Computed values

fluorinated bixbyite In2O3(111), with 10.1 F per nm², etch step *InF3 + HF(g) → *InF3-F + H (on 1 O) (HF splitting its H-F bond), at a site with one In that starts bonded to O at 2.09, O at 2.17, O at 2.29, F at 2.11, F at 2.16 and F at 2.24 Å, 1.78 nm² cell
functional: r2SCAN+rVV10
remark: the surface has many forms, and lower ones may exist
In-F distance at the transition state (a bond that the reaction forms): 2.22 Å
scissile F–H bond length in the transition structure: 1.02 angstrom